DFT results

## Sc₄BP₂ [I4/mmm, no. 139]
PBEsol results
E_form: -0.85 eV/atom

## HfTaW₂C₄ [C2/m, no. 12]
PET-OMat-S (machine-learned potential) results
E_form: -0.35 eV/atom